formula, space group, theory, bulk elastic modulus [GPa], experiment
Sr4PdO5, No. 87, r2SCAN+rVV10, 106, -
Zr3PS4, No. 166, r2SCAN, 33, -
Sc3Hf6Co8, No. 139, r2SCAN, 124, -
ScRu3Al2, No. 164, r2SCAN, 189, -
InGaSe3, No. 160, r2SCAN+rVV10, 37, -
Bi7Se11, No. 166, r2SCAN+rVV10, 32, -
Ba8Hf3Ta4O24, No. 139, r2SCAN, 151, -
LiCuO2, P21/c, r2SCAN, 88, -
Na2Li3Fe5O10, No. 11, r2SCAN+U+rVV10, 134, -
Cu(NO3)2, I41/a, r2SCAN+U+rVV10, 7, -
Mg15AlTe16, C2/m, r2SCAN, 31, -
NaNbO3 (sodium niobate), No. 227, r2SCAN, 113, NaNbO3 (Pbcm): bulk modulus = 157.5 GPa (298 K)